Computed values

We ran r²SCAN+rVV10 on the reaction [C4H9S]* + GaCl3 → Cl* + [C4H9S]GaCl2* at a full inhibitor layer of butanethiol (bound by BuSH → C4H9S* + ½ H2; 5.9 per nm²) on clean molybdenum (110) surface (1.54 nm² cell) (remark: not checked against measurements) and found that its reaction energy (from the separated reactants to the adsorbed products) is -1.12 eV and its reaction energy (from the separated reactants to the separated products) is 1.10 eV.

We ran transition-state theory on RPBE//r²SCAN+rVV10 on the etch step H2O2(g) → H2O (near the surface, with no covalent bond to it) + O (on its neighbour Si), with the surface's Si-Si parted (the first reaction of H2O2 near the C-Si dimer bond of (*Si)2(*SiH)CH; C in place of the reacting Si atom) on Si(100)(2×1)-H, one H atop each dimer atom (1.18 nm² cell) (remark: r2SCAN+rVV10 missed its lab check on barriers; another bond may react more easily) and found that its log10 of the rate of crossing the barrier in s⁻¹ (from the gas at 1 Torr, per free site, 25 °C) is -9.4, its log10 of the rate of crossing the barrier in s⁻¹ (from the gas at 1 Torr, per free site, 250 °C) is -4.4 and its log10 of the rate of crossing the barrier in s⁻¹ (from the gas at 1 Torr, per free site, 600 °C) is -1.5.

When one S atom captured by the Sc monovacancy in cubic Al₃Sc (scandium trialuminide) (space group Pm3̄m) is calculated with r²SCAN+rVV10 on rescaled r²SCAN geometries (remark: not checked against measurements), the log10 of the vacancies per host atom needed to trap half of the S (100 °C) is -24.9, the log10 of the vacancies per host atom needed to trap half of the S (400 °C) is -14.0 and the log10 of the vacancies per host atom needed to trap half of the S (800 °C) is -8.9.

When an O atom (bonded to 1 In and 2 Ga; 2.88 Å from the defect) at an O vacancy holding one H (charge +1; as H on metal; the missing O was bonded to 1 In, 1 Ga and 1 Zn; nearest metals In at 2.1 Å, Zn at 2.4 Å, Ga at 3.3 Å, In at 3.5 Å and Zn at 3.7 Å) in low-density amorphous InGaZnO₄ (5.24 g/cm³) is calculated with HSE06 on r²SCAN geometries (remark: such values missed their lab check; a learned potential made the glass; includes a lasting rearrangement of the glass), the quadrupole coupling C_Q of ¹⁷O is 5.33 MHz.

When wurtzite AlN with Lu on 8.33% of the cation sites (stress-free, one quasi-random Al44Lu4N48 cell) is calculated with PBEsol (remark: the same calculation in r2SCAN+rVV10 missed its lab check), the electromechanical coupling kt² is 10.0 %.

When the exchange of a host Si atom with a neighboring Si vacancy in orthorhombic TiSi₂ (titanium disilicide) (space group Cmcm) (3.13 Å jump with fractional vector 0.5, -0.19, 0, from the 4c Si site whose nearest neighbor is Si at 2.38 Å to the 4c Si site whose nearest neighbor is Si at 2.51 Å) is calculated with LAK + a wind-force scattering model (remark: the same calculation in r2SCAN missed its lab check; the scattering model may not suit this case; its sign is often wrong in transition metals), the electron-wind coefficient K, the wind's effective charge times the resistivity (negative if pushed along the electron flow) (current along the jump) is -108 μΩ cm.

We ran transition-state theory with Eckart tunneling on PBE0-D3(BJ)//ωB97X-D3(BJ) on the gas-phase protolysis RuCp2 + HI → RuCpI + CpH (remark: the same calculation in ωB97M-V missed its lab check on rates) and found that its log10 of the rate constant in cm³ molecule⁻¹ s⁻¹ (100 °C, high-pressure limit) is -29.2, its log10 of the rate constant in cm³ molecule⁻¹ s⁻¹ (200 °C, high-pressure limit) is -25.2, its log10 of the rate constant in cm³ molecule⁻¹ s⁻¹ (300 °C, high-pressure limit) is -23.0 and its log10 of the rate constant in cm³ molecule⁻¹ s⁻¹ (400 °C, high-pressure limit) is -21.4.

We ran scalar-relativistic r²SCAN on an isolated pair of neutral Li and Pb atoms (lowest electronic state found) and found that its highest occupied orbital energy (0.9 Å apart) is -4.62 eV, its highest occupied orbital energy (1 Å apart) is -4.44 eV, its highest occupied orbital energy (1.1 Å apart) is -4.29 eV, its highest occupied orbital energy (1.2 Å apart) is -4.16 eV, its highest occupied orbital energy (1.3 Å apart) is -4.04 eV and its highest occupied orbital energy (1.4 Å apart) is -3.93 eV.

We ran r²SCAN-D4//ωB97X-D3(BJ) on gas-phase ligand exchange between Ti(CH₃)Cl₃ and SiH₂Cl₂ to form TiCl₄ and SiH₂ClCH₃ (remark: not checked against measurements) and found that its reaction enthalpy at 298 K is -77.1 kJ/mol.

We ran transition-state theory on HSE06-D3(BJ)//r²SCAN+rVV10 on the reaction O-[C5H13O2Si]* + Ru(EtCp)2 → O-Ru(EtCp)* + [C5H13O2Si]EtCp* (Ru(EtCp)2 = bis(ethylcyclopentadienyl)ruthenium) at a full inhibitor layer of trimethoxy(propyl)silane (bound by Si(nPr)(OMe)3 + H* → SiC5H13O2* + CH4O; 2.3 per nm²), less one molecule per cell, on hydroxylated monoclinic ZrO2(-111), with 4.5 bridging OH per nm² (1.33 nm² cell, gas at 10 Pa) (remark: not checked against measurements; with estimated vibrations) and found that its log10 of the rate constant of the reaction from the adsorbed state in s⁻¹ (250 °C) is -26.6.

We ran RPBE on rescaled rev-vdW-DF2 geometries on Si-terminated TaSi₂(101̄2) with one Ta atom 1.2 Å below the surface replaced by Mg (Mg relaxes off the site) (remark: the same calculation in rev-vdW-DF2 missed its lab check on pure metals) and found that its substitution energy (Mg taken from solid Mg, Ta returned to solid Ta) is 1.00 eV and its segregation energy (from the like site 4.2 Å deep, negative if this site is favored) is -1.80 eV.

When the gas-phase dissociative ionization e⁻ + GaMe3(C2H4) → GaMe2(C2H4)⁺ + CH3 + 2 e⁻ is calculated with r²SCAN-D4//ωB97X-D3(BJ) (remark: not checked against measurements), the thermochemical threshold energy at 0 K is 8.44 eV.

When a threefold-coordinated Ga with a dangling bond, bonded to two As and one O, near the interface of Al₂O₃ on the cation-terminated In₀.₅Ga₀.₅As(001) surface (0.5 Å into the In0.5Ga0.5As from interface 2, the lower cation-terminated (001) face of In0.5Ga0.5As against Al2O3, total charge 0, reaction: Ga• + H2 → Ga-H + H) is calculated with RPBE (remark: one path at one site in one model; the released atom ends up bonded, not free; the end is hardly a minimum; not checked against measurements), the energy of the final state relative to the neutral dangling bond alone and H2 in the gas is 1.40 eV.

When rock-salt TaC (space group Fm-3m) is calculated with rev-vdW-DF2 (remark: not checked against measurements), the harmonic free energy of formation at 200 °C is -0.681 eV/atom, the harmonic free energy of formation at 300 °C is -0.680 eV/atom and the harmonic free energy of formation at 400 °C is -0.679 eV/atom.

When a Li substitutional in Al (aluminum) is calculated with PBEsol (remark: this method missed its lab check), the relaxation volume is -0.9 Å³, the slope of the formation energy with tensile biaxial strain in the (111) plane is 5 meV/% and the slope of the formation energy with tensile strain under uniaxial stress along [100] is 1 meV/%.

When N in place of O at the 180° domain wall on (110) in polar orthorhombic (Pca21) Hf0.5Zr0.5O2 (with the tetragonal pattern reversed and the polar layers in register, cations ordered in planes that alternate along c, charge -1, defect at (0.25, 0.25, 0.25) of the non-polar parent's cell, 4-fold O site, one defect per 74 Å² of wall) is calculated with r²SCAN+rVV10, the shortest bond of N (at its best place at the wall) is 2.09 Å, the Bader charge of N (at its best place at the wall) is -1.70 e, the shortest bond of N (in its preferred domain) is 2.08 Å and the Bader charge of N (in its preferred domain) is -1.70 e.

When wurtzite-type ZnO containing Ga at 8.33% of cation sites and charge-balancing cation vacancies at 4.17% of cation sites (stress-free, one quasi-random Zn42Ga4O48 cell, single domain) is calculated with r²SCAN+rVV10, the clamped-ion piezoelectric constant e33 is -0.64 C/m², the internal-strain part of the piezoelectric constant e33 is 1.97 C/m² and the clamped-ion elastic constant C33 is 310 GPa.

When Re grown pseudomorphically on Zr(0001) is calculated with PBEsol (remark: the same calculation in r2SCAN+rVV10 missed its lab check on wetting), the energy per atom to add monolayer 1 from the unstrained bulk metal (negative if it wets) is 1.43 eV, the energy per atom to add monolayer 2 from the unstrained bulk metal is 0.74 eV, the energy per atom to add monolayer 3 from the unstrained bulk metal is 0.88 eV, the change in surface energy from the first monolayer, against the bulk metal is 2.61 J/m², the binding energy per atom of the first monolayer against free atoms (positive if bound) is 7.35 eV and the energy per atom to bury the first monolayer under the substrate's top layer is -1.00 eV.

We ran ωB97M-V//ωB97X-D3(BJ) on the gas-phase dissociation Ni(dmap) → Ni + dmap (dmap: 1-dimethylamino-2-propoxo) (remark: not checked against measurements; the double hybrid and the other functionals disagree) and found that its bond dissociation energy at 0 K is 3.75 eV.

We ran HSEsol on a complex of an O self-interstitial and an O self-interstitial in c-indium oxide (in its lowest form at each charge) (remark: not checked against measurements) and found that its relaxation volume (charge -2, Fermi level at the valence band top) is 17.1 Å³, its relaxation volume (charge -2, Fermi level at the conduction band bottom) is 6.0 Å³, its slope of the formation energy with tensile biaxial strain in the (001) plane (charge -2, Fermi level at the valence band top, minimum over orientations) is -209 meV/%, its slope of the formation energy with tensile biaxial strain in the (001) plane (charge -2, Fermi level at the valence band top, maximum over orientations) is -171 meV/%, its slope of the formation energy with tensile strain under uniaxial stress along [110] (charge -2, Fermi level at the valence band top, minimum over orientations) is -82 meV/% and its slope of the formation energy with tensile strain under uniaxial stress along [110] (charge -2, Fermi level at the valence band top, maximum over orientations) is -34 meV/%.

When a shorted capacitor of wurtzite AlN (0001) between N-ended HfN(111) electrodes (8 cation planes thick, rock-salt HfN strained to fit the film, abrupt single-domain model) is calculated with r²SCAN+rVV10 (remark: not checked against measurements), the out-of-plane electric field in the film (negative if it opposes the polarization) is 9.4 MV/cm.

When CH_ads + O_ads → OH_ads + C_ads on the (111) surface of nickel is calculated with harmonic transition-state theory on r²SCAN+rVV10//rev-vdW-DF2 (remark: the same calculation in rev-vdW-DF2 missed its lab check on barriers), the log10 of the forward rate constant in s⁻¹ (200 °C, per site at unit coverages) is -4.6, the log10 of the forward rate constant in s⁻¹ (300 °C, per site at unit coverages) is -1.4, the log10 of the forward rate constant in s⁻¹ (400 °C, per site at unit coverages) is 0.8 and the log10 of the backward rate constant in s⁻¹ (300 °C, per site at unit coverages) is 2.5.

We ran RPBE//rev-vdW-DF2 on the reaction SiF3* → SiF2* + F* on Si-terminated tetragonal WSi2(112) (remark: the saddle has no imaginary mode on a rigid slab) and found that its activation barrier from the adsorbed reactant is 0.68 eV.

We ran PBEsol on Pt-Al divacancy in Pt2Al3 (space group P-3m1) (remark: not checked against measurements) and found that its binding energy (positive if they attract) (Al vacancy and Pt vacancy) is 0.44 eV.